Relaxed structures from a DFT study of a Si dangling bond (backed by three C) near the interface of SiO2 on 4H-SiC(11-20)

They can include metastable forms and reference structures, such as a clean host or a free molecule. Learned potentials proposed many of the starting structures, and made any amorphous part.

A reaction's end (C80H6O58Si106), relaxed in r2SCAN:
250
Lattice="10.6618 0 0 0 10.0772 0 0.455 0.5969 26.1351" pbc="T T T"
C 8.096 2.123 0.518
Si 2.804 0.165 0.608
C 2.824 2.091 0.577
C 6.413 9.531 0.615
Si 8.113 0.223 0.707
Si 4.569 5.206 0.724
C 4.551 7.091 0.665
C 10.047 7.233 0.732
Si 6.34 7.636 0.66
C 1.083 9.524 0.745
Si 1.02 2.645 0.764
Si 6.326 2.736 0.768
C 0.93 4.542 0.773
C 6.332 4.608 0.812
Si 9.917 5.364 0.776
Si 1.172 7.68 0.879
Si 9.019 2.739 2.128
Si 0.124 0.181 2.215
Si 5.446 0.16 2.16
Si 3.696 2.678 2.179
C 3.683 4.562 2.24
C 7.27 7.118 2.216
Si 3.717 7.724 2.248
Si 9.046 7.781 2.226
C 3.672 9.628 2.188
C 9.012 9.668 2.222
C 5.46 2.047 2.257
C 0.119 2.065 2.257
C 9.026 4.63 2.261
Si 1.91 5.173 2.282
Si 7.248 5.234 2.301
C 1.981 7.044 2.365
Si 2.801 0.176 3.741
C 2.794 2.067 3.735
C 8.135 2.096 3.715
C 6.358 9.624 3.721
Si 8.129 0.203 3.752
Si 1.013 2.688 3.788
Si 6.352 2.69 3.778
C 1.017 4.57 3.812
C 6.35 4.58 3.808
Si 4.578 5.207 3.778
Si 9.911 5.22 3.798
C 4.612 7.107 3.771
C 9.916 7.123 3.776
Si 1.036 7.727 3.816
Si 6.38 7.74 3.759
C 1.028 9.617 3.757
Si 0.136 0.174 5.302
Si 5.467 0.173 5.28
C 0.131 2.064 5.321
C 5.466 2.066 5.312
Si 3.687 2.689 5.286
Si 9.02 2.699 5.285
C 3.69 4.579 5.313
C 9.022 4.586 5.325
Si 1.916 5.209 5.332
Si 7.246 5.214 5.329
C 1.925 7.104 5.342
C 7.256 7.11 5.304
Si 3.702 7.73 5.303
Si 9.027 7.74 5.309
C 3.691 9.619 5.285
C 9.016 9.631 5.294
Si 2.803 0.171 6.83
Si 8.133 0.176 6.834
C 2.8 2.065 6.829
C 8.131 2.071 6.833
Si 6.354 2.69 6.85
Si 4.584 5.209 6.848
C 4.59 7.104 6.837
C 9.919 7.11 6.847
Si 6.364 7.731 6.837
C 1.025 9.619 6.844
C 6.356 9.619 6.826
Si 1.022 2.69 6.857
C 1.028 4.578 6.867
C 6.358 4.579 6.861
Si 9.915 5.213 6.855
Si 1.034 7.731 6.863
C 5.466 2.065 8.39
C 10.795 2.067 8.402
Si 3.688 2.687 8.369
Si 9.02 2.692 8.38
C 3.697 4.575 8.385
C 9.028 4.58 8.387
Si 1.922 5.208 8.399
Si 7.253 5.21 8.39
C 1.926 7.105 8.395
C 7.257 7.105 8.374
Si 3.702 7.726 8.37
Si 9.032 7.731 8.382
C 3.692 9.614 8.37
C 9.021 9.62 8.375
Si 5.468 10.247 8.372
Si 10.798 10.25 8.385
C 2.796 2.057 9.899
C 8.128 2.065 9.921
Si 1.022 2.689 9.946
Si 6.353 2.687 9.934
C 1.038 4.577 9.94
C 6.368 4.575 9.929
Si 4.592 5.203 9.92
Si 9.925 5.209 9.918
C 4.599 7.097 9.895
C 9.931 7.104 9.916
Si 1.04 7.729 9.929
Si 6.374 7.727 9.908
C 1.022 9.621 9.927
C 6.355 9.617 9.913
Si 2.8 10.242 9.91
Si 8.132 10.247 9.913
Si 3.679 2.677 11.429
C 7.289 7.102 11.436
Si 3.714 7.71 11.424
C 3.689 9.6 11.448
C 5.455 2.064 11.481
C 10.783 2.078 11.511
Si 9.013 2.69 11.459
C 3.706 4.559 11.456
C 9.044 4.577 11.453
Si 1.939 5.208 11.475
Si 7.267 5.205 11.458
C 1.938 7.102 11.46
Si 9.06 7.733 11.455
C 9.018 9.62 11.451
Si 5.454 10.249 11.452
Si 10.793 10.256 11.47
C 2.747 2.03 12.909
C 4.66 7.031 12.894
Si 6.395 7.733 12.948
C 8.097 2.043 12.995
Si 6.343 2.684 13.039
C 1.092 4.619 13.05
C 6.389 4.566 13.013
Si 4.609 5.155 12.998
Si 9.961 5.227 12.968
C 9.964 7.11 13.001
Si 1.084 7.739 13.014
C 1.011 9.615 13.005
C 6.32 9.624 12.983
Si 2.777 10.228 12.981
Si 8.097 10.223 12.984
Si 1.03 2.722 13.06
Si 3.583 2.595 14.426
Si 8.985 2.726 14.443
Si 3.869 7.668 14.394
C 9.049 4.605 14.478
Si 7.298 5.291 14.49
C 7.273 7.15 14.493
C 2.085 7.203 14.544
Si 9.03 7.696 14.527
C 3.741 9.511 14.463
C 8.998 9.551 14.467
Si 10.708 10.208 14.505
C 5.366 2.03 14.571
C 10.731 2.028 14.586
C 3.736 4.494 14.583
Si 2.002 5.321 14.602
Si 5.469 10.209 14.577
H 8.509 9.929 15.373
H 2.869 2.093 15.613
O 4.768 7.248 15.73
O 0.969 5.043 15.829
O 6.448 4.983 15.85
O 6.209 9.444 15.837
O 3.085 9.476 15.792
O 5.456 2.68 15.893
Si 10.024 5.309 15.917
O 9.716 6.92 15.852
O 0.581 9.466 15.858
O 8.458 2.333 15.966
O 0.35 2.407 16.004
Si 4.992 4.282 15.991
Si 6.309 7.794 15.97
Si 1.8 8.402 15.981
Si 9.687 2.799 16.947
H 2.894 0.673 17.197
O 9.605 4.417 17.22
O 4.353 4.651 17.41
O 6.97 7.413 17.404
O 1.699 7.633 17.385
H 1.536 1.274 17.518
O 2.304 0.87 17.936
O 9.749 2.039 18.335
Si 7.139 8.045 18.904
Si 4.507 4.376 18.989
Si 1.676 7.909 18.983
O 8.531 8.874 18.97
O 5.804 8.922 19.072
O 3.821 2.988 19.337
O 3.178 8.342 19.332
O 0.497 8.953 19.314
O 6.072 4.353 19.363
O 3.757 5.518 19.832
O 4.168 0.556 19.866
Si 9.316 2.124 19.895
O 1.39 6.576 19.875
Si 4.46 9.083 19.937
O 7.765 2.503 20.031
Si 9.736 9.223 20.01
O 7.193 7.04 20.161
Si 3.296 1.808 20.275
O 1.682 1.873 20.314
O 9.584 0.67 20.49
Si 6.871 3.701 20.613
O 10.179 3.206 20.716
Si 2.461 5.753 20.778
Si 1.002 2.963 21.297
O 1.782 4.385 21.29
O 7.76 4.839 21.322
O 9.656 8.406 21.391
O 4.685 8.572 21.448
Si 7.175 6.31 21.607
O 5.848 3.206 21.729
O 3.622 1.985 21.867
O 3.017 6.588 22.059
O 5.66 6.269 22.194
Si 4.432 7.307 22.413
Si 4.975 2.256 22.675
O 0.984 2.331 22.794
O 8.089 6.983 22.759
Si 8.941 8.354 22.831
O 5.826 0.931 23
O 7.93 9.57 23.144
Si 7.134 0.671 23.916
O 8.037 2.028 23.921
O 4.436 7.855 23.931
O 10.107 8.293 23.96
O 4.592 2.978 24.059
O 10.02 3.78 24.061
Si 0.844 3.151 24.169
O 2.22 4.03 24.336
O 7.577 4.568 24.435
Si 8.619 3.301 24.739
Si 3.637 3.695 25.123
Si 3.966 8.347 25.382
Si 10.297 8.99 25.399
O 6.453 10.483 25.39
O 4.295 5.129 25.544
Si 7.761 5.804 25.499
O 7.442 7.428 25.464
O 0.968 9.96 25.518
O 3.867 9.988 25.472
O 9.148 10.128 25.523
O 0.756 2.462 25.637
H 6.01 2.891 25.745
O 9.371 5.667 25.676
O 2.474 7.745 25.701
H 1.913 5.537 26.04

A reaction's end (C80H6O58Si106), relaxed in r2SCAN:
250
Lattice="10.6618 0 0 0 10.0772 0 0.455 0.5969 26.1351" pbc="T T T"
C 8.101 2.123 0.516
Si 2.801 0.164 0.617
C 2.817 2.086 0.587
C 6.416 9.528 0.606
Si 8.117 0.22 0.706
Si 4.569 5.195 0.712
C 4.548 7.085 0.652
C 10.047 7.23 0.735
Si 6.34 7.633 0.654
Si 1.014 2.641 0.764
Si 6.327 2.733 0.761
C 0.93 4.538 0.772
C 6.334 4.605 0.808
Si 9.918 5.361 0.778
C 1.084 9.522 0.752
Si 1.172 7.677 0.883
Si 9.017 2.738 2.131
Si 0.123 0.18 2.219
Si 5.446 0.159 2.154
Si 3.694 2.677 2.182
C 3.682 4.56 2.234
C 7.267 7.117 2.213
Si 3.717 7.72 2.245
Si 9.043 7.78 2.227
C 3.672 9.625 2.19
C 9.011 9.667 2.222
C 5.459 2.047 2.25
C 0.115 2.064 2.258
C 9.024 4.629 2.262
Si 1.909 5.17 2.283
Si 7.246 5.232 2.301
C 1.98 7.041 2.366
Si 2.799 0.175 3.744
C 2.792 2.067 3.738
C 8.131 2.096 3.715
C 6.355 9.624 3.717
Si 8.125 0.203 3.752
Si 1.01 2.688 3.79
Si 6.348 2.69 3.776
C 1.015 4.57 3.813
C 6.347 4.58 3.807
Si 4.575 5.207 3.777
Si 9.908 5.221 3.8
C 4.609 7.107 3.77
C 9.913 7.123 3.777
Si 1.034 7.727 3.819
Si 6.377 7.74 3.758
C 1.025 9.617 3.759
Si 0.132 0.176 5.305
Si 5.463 0.175 5.279
C 0.127 2.067 5.323
C 5.462 2.068 5.309
Si 3.683 2.691 5.292
Si 9.015 2.701 5.287
C 3.686 4.581 5.314
C 9.017 4.588 5.326
Si 1.912 5.21 5.335
Si 7.241 5.216 5.33
C 1.92 7.106 5.343
C 7.251 7.112 5.303
Si 3.698 7.731 5.305
Si 9.022 7.742 5.311
C 3.687 9.621 5.289
C 9.012 9.633 5.294
Si 2.798 0.175 6.835
Si 8.127 0.18 6.835
C 2.795 2.07 6.836
C 8.126 2.075 6.832
Si 6.348 2.694 6.849
C 4.583 7.108 6.839
C 9.913 7.114 6.849
Si 6.358 7.735 6.838
C 1.02 9.623 6.847
C 6.35 9.623 6.825
Si 1.017 2.694 6.862
C 1.022 4.582 6.869
C 6.352 4.583 6.862
Si 4.578 5.212 6.853
Si 9.909 5.217 6.858
Si 1.028 7.735 6.866
C 5.458 2.07 8.386
C 10.789 2.074 8.406
Si 3.68 2.692 8.382
Si 9.013 2.698 8.38
C 3.69 4.58 8.392
C 9.021 4.586 8.389
Si 1.915 5.213 8.404
Si 7.245 5.216 8.393
C 1.918 7.11 8.397
C 7.249 7.111 8.374
Si 3.694 7.731 8.375
Si 9.024 7.737 8.383
C 3.684 9.621 8.377
C 9.014 9.626 8.375
Si 5.46 10.253 8.372
Si 10.791 10.257 8.389
C 2.787 2.065 9.919
C 8.121 2.074 9.919
Si 6.343 2.694 9.929
C 1.03 4.585 9.945
C 6.359 4.583 9.933
Si 4.582 5.208 9.932
Si 9.918 5.217 9.921
C 4.589 7.104 9.901
C 9.922 7.112 9.918
Si 1.031 7.737 9.931
Si 6.365 7.734 9.909
C 1.013 9.628 9.93
C 6.345 9.624 9.912
Si 2.79 10.25 9.92
Si 8.123 10.255 9.913
Si 1.015 2.697 9.956
C 7.28 7.111 11.435
Si 3.701 7.719 11.43
C 9.009 9.63 11.449
Si 5.44 10.26 11.449
C 5.439 2.073 11.465
C 10.783 2.088 11.521
Si 3.662 2.684 11.461
Si 9.013 2.7 11.456
C 3.694 4.567 11.473
C 9.038 4.588 11.454
Si 1.926 5.218 11.485
Si 7.26 5.215 11.463
C 1.927 7.112 11.461
Si 9.05 7.744 11.456
C 3.675 9.611 11.461
Si 10.784 10.268 11.474
C 4.648 7.04 12.898
Si 6.38 7.748 12.941
C 2.743 2.04 12.976
C 8.083 2.058 12.971
Si 6.336 2.693 13.004
C 6.384 4.577 13.018
Si 4.604 5.16 13.018
Si 9.949 5.243 12.973
C 9.95 7.125 13.007
Si 1.072 7.749 13.013
C 0.997 9.626 13.013
C 6.308 9.635 12.976
Si 2.764 10.239 13.002
Si 8.084 10.238 12.976
Si 1.01 2.732 13.099
C 1.074 4.638 13.055
Si 8.924 2.747 14.438
Si 3.867 7.678 14.399
C 5.415 2.051 14.532
Si 3.617 2.578 14.5
C 9.031 4.628 14.48
Si 7.285 5.321 14.496
C 2.083 7.217 14.531
C 7.249 7.177 14.484
Si 8.998 7.717 14.52
C 3.741 9.521 14.48
C 8.974 9.563 14.464
Si 10.678 10.21 14.509
C 10.633 2.013 14.595
C 3.762 4.504 14.612
Si 1.989 5.33 14.633
Si 5.476 10.232 14.572
H 1.764 3.404 14.858
H 8.484 9.946 15.367
H 1.571 3.177 15.556
O 4.756 7.271 15.744
O 5.648 2.757 15.79
O 3.083 9.462 15.826
O 6.206 9.469 15.836
O 3.072 1.988 15.927
O 8.35 2.376 15.948
O 6.461 5.09 15.892
O 0.921 5.195 15.877
Si 9.971 5.355 15.932
O 9.638 6.961 15.873
O 0.579 9.479 15.859
O 10.869 2.373 16.032
Si 5.044 4.296 15.989
Si 6.297 7.818 15.973
Si 1.779 8.394 15.958
H 3.09 1.031 16.125
Si 9.55 2.825 16.959
O 9.543 4.445 17.222
O 1.661 7.609 17.35
O 4.404 4.586 17.433
O 6.944 7.495 17.431
O 9.522 2.087 18.357
Si 7.173 8.122 18.92
Si 4.578 4.255 18.993
Si 1.742 7.78 18.95
O 8.617 8.874 18.978
O 3.324 8.013 19.211
O 5.865 9.058 19.155
O 4.019 2.792 19.3
O 6.143 4.287 19.38
O 0.645 8.907 19.357
O 3.691 10.413 19.601
O 1.41 6.454 19.826
O 3.764 5.303 19.892
Si 4.409 9.016 19.852
Si 9.278 2.105 19.951
Si 9.848 9.203 20.003
O 7.208 7.074 20.146
Si 3.299 1.727 20.241
O 1.709 1.987 20.239
O 7.737 2.405 20.289
O 9.719 0.659 20.464
O 10.167 3.209 20.722
Si 6.859 3.686 20.704
Si 2.481 5.689 20.787
Si 0.99 2.974 21.299
O 1.757 4.39 21.397
O 7.739 4.859 21.359
O 9.736 8.394 21.387
O 4.592 8.653 21.415
Si 7.181 6.351 21.594
O 3.714 1.746 21.8
O 5.755 3.285 21.791
O 3.024 6.606 22.013
O 5.661 6.364 22.163
Si 4.41 7.369 22.383
Si 4.981 2.196 22.677
O 8.115 7.005 22.74
O 1.008 2.299 22.782
Si 8.996 8.354 22.817
O 5.913 0.927 22.97
O 8.004 9.586 23.121
Si 7.2 0.667 23.913
O 8.083 2.033 23.922
O 4.408 7.894 23.907
O 10.042 3.781 24.043
O 10.14 8.281 23.965
O 4.508 2.859 24.058
Si 0.857 3.136 24.158
O 2.221 4.026 24.337
O 7.59 4.567 24.43
Si 8.645 3.311 24.741
Si 3.63 3.665 25.127
Si 3.961 8.356 25.376
Si 10.304 8.985 25.403
O 6.478 10.475 25.369
O 4.319 5.093 25.525
Si 7.766 5.801 25.499
O 7.447 7.425 25.458
O 0.97 9.96 25.524
O 3.871 9.995 25.478
O 9.15 10.12 25.52
O 0.757 2.456 25.631
H 6.014 2.889 25.732
O 9.376 5.658 25.675
O 2.472 7.748 25.7
H 1.911 5.532 26.037

A reaction's end (C80H6O58Si106), relaxed in r2SCAN:
250
Lattice="10.6618 0 0 0 10.0772 0 0.455 0.5969 26.1351" pbc="T T T"
C 8.107 2.122 0.521
Si 2.806 0.163 0.616
C 2.824 2.085 0.586
C 6.421 9.527 0.611
Si 8.122 0.219 0.709
Si 4.572 5.196 0.716
C 4.552 7.085 0.656
C 10.051 7.229 0.739
Si 6.343 7.631 0.657
Si 1.02 2.641 0.764
Si 6.333 2.732 0.764
C 0.933 4.538 0.773
C 6.338 4.604 0.811
Si 9.921 5.361 0.78
C 1.087 9.522 0.753
Si 1.175 7.678 0.885
Si 9.022 2.738 2.133
Si 0.127 0.18 2.22
Si 5.449 0.159 2.156
Si 3.698 2.677 2.182
C 3.685 4.56 2.237
C 7.27 7.116 2.217
Si 3.719 7.721 2.246
Si 9.047 7.779 2.229
C 3.675 9.625 2.192
C 9.015 9.666 2.226
C 5.463 2.047 2.254
C 0.12 2.064 2.259
C 9.028 4.629 2.264
Si 1.912 5.17 2.283
Si 7.249 5.232 2.303
C 1.983 7.041 2.369
Si 2.801 0.176 3.744
C 2.794 2.068 3.738
C 8.133 2.097 3.717
C 6.357 9.624 3.721
Si 8.128 0.204 3.754
Si 1.012 2.688 3.79
Si 6.351 2.691 3.779
C 1.016 4.57 3.815
C 6.349 4.581 3.809
Si 4.577 5.208 3.778
Si 9.91 5.221 3.802
C 4.611 7.108 3.773
C 9.915 7.123 3.781
Si 1.036 7.728 3.82
Si 6.379 7.74 3.76
C 1.028 9.618 3.762
Si 0.133 0.177 5.306
Si 5.464 0.175 5.281
C 0.128 2.068 5.323
C 5.463 2.068 5.313
Si 3.684 2.692 5.29
Si 9.016 2.702 5.289
C 3.687 4.582 5.315
C 9.018 4.589 5.328
Si 1.912 5.212 5.336
Si 7.241 5.217 5.332
C 1.921 7.107 5.346
C 7.252 7.113 5.308
Si 3.699 7.732 5.306
Si 9.023 7.743 5.313
C 3.688 9.621 5.29
C 9.013 9.634 5.297
Si 2.797 0.176 6.835
Si 8.126 0.182 6.838
C 2.794 2.071 6.833
C 8.125 2.076 6.835
C 4.583 7.109 6.842
Si 6.358 7.737 6.841
C 1.019 9.625 6.849
C 6.35 9.625 6.83
Si 1.016 2.695 6.861
Si 6.348 2.695 6.852
C 1.021 4.584 6.87
C 6.352 4.585 6.864
Si 4.577 5.214 6.853
Si 9.908 5.219 6.859
C 9.912 7.115 6.852
Si 1.027 7.736 6.867
C 5.457 2.072 8.393
C 10.786 2.075 8.405
Si 3.679 2.694 8.375
Si 9.011 2.699 8.383
C 3.688 4.583 8.391
C 9.019 4.588 8.391
Si 1.913 5.216 8.404
Si 7.243 5.218 8.395
C 1.916 7.112 8.4
C 7.247 7.113 8.38
Si 3.693 7.733 8.376
Si 9.022 7.739 8.386
C 3.682 9.622 8.377
C 9.011 9.628 8.38
Si 5.459 10.255 8.376
Si 10.789 10.258 8.39
C 2.785 2.067 9.906
C 8.117 2.075 9.924
Si 6.341 2.696 9.938
C 1.026 4.587 9.945
C 6.356 4.585 9.935
Si 4.58 5.213 9.928
Si 9.912 5.219 9.921
C 4.587 7.107 9.903
C 9.918 7.114 9.921
Si 1.028 7.74 9.933
Si 6.362 7.737 9.914
C 1.009 9.631 9.934
C 6.343 9.627 9.919
Si 2.788 10.251 9.918
Si 8.12 10.257 9.918
Si 1.011 2.699 9.951
Si 3.664 2.689 11.438
C 7.274 7.114 11.444
Si 3.699 7.722 11.432
C 5.441 2.076 11.483
C 10.77 2.091 11.516
Si 8.999 2.701 11.463
C 3.691 4.571 11.466
C 9.029 4.59 11.455
Si 1.925 5.22 11.48
Si 7.251 5.217 11.465
C 1.924 7.114 11.464
Si 9.045 7.746 11.459
C 3.674 9.612 11.46
C 9.002 9.633 11.456
Si 5.439 10.261 11.458
Si 10.778 10.268 11.479
C 2.731 2.045 12.921
C 4.642 7.045 12.906
C 8.081 2.059 12.997
Si 6.327 2.697 13.041
C 6.37 4.58 13.021
Si 4.591 5.168 13.011
Si 9.942 5.244 12.968
C 9.947 7.126 13.004
Si 6.377 7.749 12.956
Si 1.067 7.756 13.015
C 0.993 9.632 13.018
C 6.301 9.639 12.992
Si 2.76 10.241 12.996
Si 8.079 10.239 12.99
Si 1.013 2.734 13.069
C 1.074 4.632 13.055
Si 3.566 2.602 14.444
Si 8.968 2.742 14.448
Si 3.852 7.688 14.406
C 9.027 4.624 14.471
Si 7.276 5.311 14.496
C 2.068 7.216 14.537
C 7.253 7.17 14.503
Si 9.01 7.718 14.526
C 3.715 9.53 14.489
C 8.982 9.572 14.473
Si 10.692 10.228 14.525
C 5.352 2.045 14.569
C 10.713 2.048 14.598
C 3.717 4.505 14.605
Si 1.984 5.34 14.598
Si 5.445 10.226 14.588
H 8.487 9.947 15.377
H 2.869 2.084 15.638
O 4.752 7.266 15.743
O 0.94 5.077 15.833
O 3.053 9.484 15.818
O 6.194 9.469 15.845
O 5.468 2.694 15.884
O 6.431 5.013 15.863
Si 9.979 5.332 15.91
O 9.69 6.943 15.852
O 0.555 9.473 15.877
O 8.441 2.356 15.965
O 0.325 2.452 16.009
Si 4.989 4.285 16.006
Si 6.29 7.821 15.982
Si 1.777 8.41 15.972
Si 9.663 2.827 16.964
O 9.549 4.453 17.208
O 4.363 4.588 17.448
O 6.943 7.473 17.43
O 1.655 7.591 17.35
H 1.482 4.399 17.518
H 1.919 3.008 17.942
O 9.604 2.059 18.345
O 1.541 3.821 18.291
Si 7.181 8.098 18.923
Si 4.553 4.255 19.015
Si 1.749 7.781 18.954
O 8.632 8.833 18.969
O 5.881 9.043 19.15
O 3.332 8.024 19.189
O 4.024 2.783 19.342
O 6.129 4.291 19.365
O 0.653 8.912 19.353
O 3.74 10.41 19.637
O 1.418 6.47 19.849
Si 9.302 2.094 19.928
O 3.788 5.324 19.924
Si 4.429 8.997 19.855
Si 9.852 9.187 20
O 7.754 2.417 20.212
O 7.2 7.059 20.154
Si 3.319 1.707 20.291
O 1.724 1.911 20.293
O 9.69 0.638 20.459
O 10.174 3.18 20.736
Si 6.871 3.678 20.669
Si 2.476 5.673 20.794
Si 1 2.952 21.298
O 7.748 4.846 21.343
O 1.771 4.365 21.403
O 9.746 8.378 21.387
O 4.61 8.61 21.41
Si 7.184 6.331 21.601
O 3.728 1.743 21.848
O 5.788 3.256 21.771
O 3.02 6.584 22.032
O 5.669 6.334 22.186
Si 4.413 7.338 22.39
Si 5.014 2.198 22.691
O 8.123 6.99 22.741
O 1.008 2.29 22.792
Si 9.006 8.34 22.816
O 5.932 0.921 22.983
O 8.016 9.573 23.126
Si 7.22 0.657 23.921
O 8.101 2.025 23.929
O 4.412 7.884 23.909
O 10.147 8.271 23.969
O 4.551 2.885 24.064
O 10.052 3.787 24.052
Si 0.864 3.132 24.159
O 2.234 4.016 24.338
O 7.596 4.561 24.434
Si 8.655 3.309 24.744
Si 3.643 3.667 25.126
Si 3.965 8.352 25.376
Si 10.308 8.981 25.404
O 6.487 10.472 25.375
O 4.32 5.098 25.531
Si 7.768 5.799 25.5
O 7.449 7.423 25.462
O 0.972 9.958 25.526
O 3.877 9.992 25.479
O 9.153 10.115 25.524
O 0.762 2.454 25.634
H 6.02 2.883 25.738
O 9.377 5.66 25.679
O 2.476 7.747 25.704
H 1.915 5.531 26.038

A reaction's end (C80H6O58Si106), relaxed in r2SCAN:
250
Lattice="10.6618 0 0 0 10.0772 0 0.455 0.5969 26.1351" pbc="T T T"
C 8.104 2.119 0.516
Si 2.805 0.163 0.618
C 2.824 2.084 0.584
C 6.419 9.525 0.609
Si 8.12 0.217 0.707
Si 4.572 5.194 0.713
C 4.553 7.084 0.655
C 10.05 7.228 0.734
Si 6.344 7.629 0.656
Si 1.02 2.64 0.765
Si 6.33 2.73 0.762
C 0.933 4.537 0.772
C 6.338 4.602 0.808
Si 9.921 5.359 0.777
C 1.087 9.52 0.752
Si 1.176 7.676 0.881
Si 9.021 2.736 2.132
Si 0.126 0.178 2.22
Si 5.448 0.157 2.156
Si 3.697 2.675 2.182
C 3.685 4.559 2.234
C 7.27 7.114 2.216
Si 3.719 7.719 2.246
Si 9.047 7.778 2.228
C 3.675 9.623 2.192
C 9.014 9.665 2.223
C 5.462 2.045 2.252
C 0.119 2.062 2.258
C 9.027 4.627 2.261
Si 1.912 5.169 2.283
Si 7.249 5.23 2.301
C 1.983 7.039 2.366
Si 2.801 0.174 3.746
C 2.794 2.066 3.739
C 8.133 2.095 3.716
C 6.357 9.623 3.721
Si 8.127 0.202 3.754
Si 1.012 2.687 3.791
Si 6.351 2.689 3.778
C 1.017 4.569 3.813
C 6.349 4.579 3.808
Si 4.577 5.206 3.778
Si 9.91 5.22 3.801
C 4.611 7.106 3.772
C 9.915 7.122 3.778
Si 1.036 7.726 3.819
Si 6.379 7.739 3.76
C 1.027 9.616 3.76
Si 0.133 0.175 5.306
Si 5.464 0.174 5.283
C 0.128 2.066 5.323
C 5.463 2.067 5.312
Si 3.684 2.69 5.293
Si 9.016 2.7 5.289
C 3.687 4.58 5.314
C 9.018 4.587 5.326
Si 1.913 5.21 5.335
Si 7.242 5.215 5.332
C 1.922 7.106 5.344
C 7.253 7.112 5.306
Si 3.699 7.731 5.306
Si 9.024 7.741 5.312
C 3.688 9.62 5.292
C 9.013 9.632 5.297
Si 2.798 0.175 6.839
Si 8.127 0.18 6.839
C 2.795 2.069 6.838
C 8.126 2.074 6.835
C 4.584 7.108 6.841
Si 6.359 7.735 6.841
C 1.02 9.623 6.848
C 6.35 9.623 6.831
Si 1.017 2.693 6.862
Si 6.348 2.694 6.853
C 1.023 4.582 6.868
C 6.353 4.583 6.863
Si 4.579 5.213 6.852
Si 9.91 5.217 6.858
C 9.914 7.113 6.85
Si 1.029 7.734 6.866
C 5.458 2.071 8.392
C 10.788 2.072 8.405
Si 3.68 2.692 8.385
Si 9.012 2.697 8.385
C 3.69 4.581 8.39
C 9.021 4.585 8.39
Si 1.915 5.214 8.402
Si 7.246 5.216 8.395
C 1.919 7.11 8.397
C 7.25 7.111 8.378
Si 3.695 7.733 8.377
Si 9.024 7.737 8.386
C 3.682 9.622 8.383
C 9.012 9.626 8.38
Si 5.459 10.253 8.379
Si 10.79 10.255 8.39
C 2.785 2.067 9.924
C 8.118 2.072 9.926
Si 6.341 2.696 9.936
C 1.03 4.583 9.941
C 6.36 4.585 9.935
Si 4.584 5.212 9.926
Si 9.917 5.216 9.921
C 4.59 7.107 9.901
C 9.922 7.111 9.919
Si 1.032 7.736 9.93
Si 6.365 7.736 9.914
C 1.011 9.627 9.932
C 6.343 9.625 9.922
Si 2.788 10.251 9.93
Si 8.12 10.254 9.92
Si 1.011 2.696 9.952
C 7.281 7.113 11.441
Si 3.705 7.728 11.432
C 5.438 2.075 11.476
C 10.773 2.082 11.513
Si 3.664 2.69 11.463
Si 9.001 2.697 11.466
C 3.699 4.572 11.463
C 9.037 4.585 11.455
Si 1.932 5.215 11.475
Si 7.26 5.215 11.467
C 1.932 7.109 11.458
Si 9.05 7.742 11.459
C 3.671 9.618 11.475
C 9.002 9.629 11.458
Si 5.438 10.261 11.464
Si 10.78 10.258 11.477
C 4.66 7.057 12.892
C 2.744 2.051 12.987
C 8.074 2.055 12.996
Si 6.32 2.691 13.027
C 1.081 4.62 13.045
C 6.385 4.577 13.023
Si 4.616 5.188 12.992
Si 9.95 5.234 12.97
C 9.955 7.116 13.002
Si 1.073 7.743 13.007
Si 6.389 7.758 12.953
C 0.993 9.617 13.008
C 6.298 9.645 13.001
Si 2.762 10.235 13.033
Si 8.08 10.235 12.995
Si 1.007 2.729 13.064
Si 3.868 7.659 14.407
Si 3.598 2.681 14.489
Si 8.94 2.745 14.451
C 9.033 4.617 14.48
Si 7.29 5.32 14.502
C 2.078 7.182 14.519
C 7.269 7.176 14.492
Si 9.025 7.708 14.528
C 3.724 9.491 14.516
C 8.982 9.561 14.471
Si 10.701 10.195 14.53
C 10.663 2.037 14.578
C 5.359 2.059 14.576
C 3.77 4.56 14.569
Si 2.007 5.318 14.584
Si 5.445 10.229 14.61
H 1.77 1.028 14.855
H 2.077 0.67 15.43
H 8.488 9.929 15.379
O 4.774 7.243 15.736
O 5.633 2.775 15.819
O 0.969 5.023 15.811
O 9.71 6.915 15.849
O 6.459 5.088 15.89
Si 10.023 5.309 15.909
O 0.508 9.336 15.862
O 3.075 9.363 15.863
O 6.203 9.461 15.854
O 0.307 2.41 16.008
O 3.023 2.425 16.003
O 8.426 2.351 15.979
Si 5.026 4.322 15.998
Si 6.306 7.809 15.978
Si 1.761 8.31 15.971
H 2.071 2.537 16.185
Si 9.646 2.812 16.962
O 9.609 4.431 17.223
O 4.403 4.655 17.44
O 1.647 7.515 17.361
O 6.957 7.481 17.433
O 9.656 2.07 18.358
Si 7.172 8.115 18.92
Si 4.574 4.276 18.99
Si 1.734 7.754 18.955
O 8.613 8.874 18.978
O 5.86 9.044 19.145
O 3.31 8.021 19.205
O 4.011 2.807 19.271
O 0.636 8.891 19.339
O 6.139 4.301 19.373
O 3.713 10.42 19.613
Si 4.407 9.01 19.848
Si 9.319 2.101 19.937
O 3.766 5.306 19.915
O 1.409 6.45 19.864
Si 9.847 9.194 19.999
Si 3.313 1.74 20.23
O 1.719 1.988 20.239
O 7.77 2.427 20.201
O 7.209 7.075 20.152
O 9.719 0.649 20.468
O 10.18 3.198 20.745
Si 6.885 3.685 20.672
Si 2.484 5.684 20.816
Si 1.006 2.962 21.315
O 7.758 4.857 21.341
O 1.767 4.38 21.423
O 9.737 8.386 21.385
O 4.597 8.634 21.408
Si 7.19 6.342 21.595
O 3.727 1.781 21.79
O 5.809 3.255 21.774
O 3.032 6.597 22.041
O 5.672 6.351 22.171
Si 4.423 7.361 22.389
Si 5.001 2.201 22.67
O 8.123 6.995 22.743
O 1.021 2.279 22.794
Si 8.999 8.348 22.816
O 5.906 0.916 22.978
O 8.002 9.577 23.122
Si 7.198 0.658 23.915
O 8.08 2.026 23.922
O 4.426 7.898 23.91
O 4.53 2.883 24.044
O 10.046 3.768 24.041
O 10.144 8.28 23.964
Si 0.862 3.124 24.163
O 2.225 4.016 24.339
O 7.595 4.562 24.429
Si 8.647 3.303 24.739
Si 3.639 3.665 25.122
Si 3.968 8.355 25.377
Si 10.307 8.983 25.402
O 6.479 10.469 25.373
O 4.32 5.095 25.526
Si 7.77 5.797 25.498
O 7.452 7.422 25.461
O 0.973 9.958 25.524
O 3.876 9.995 25.479
O 9.152 10.117 25.52
O 0.759 2.451 25.637
H 6.016 2.884 25.735
O 9.381 5.653 25.673
O 2.478 7.747 25.699
H 1.915 5.53 26.037
